Compound & Case & Theory & Shortest bond from adsorbate C to surface Co [Å] \\
\hline
CoCp(CO)2 adsorbed on bare Co(0001) & associative (non-dissociative) adsorption at 1.19 nm⁻² & vdW-DF2 & 1.88 \\